First-principles data

InAsO2 (R-3m), on the lattice of InScO2 | DFT-HSE06 (remark: without LO-TO splitting) | ω_max(Γ) 578 cm⁻¹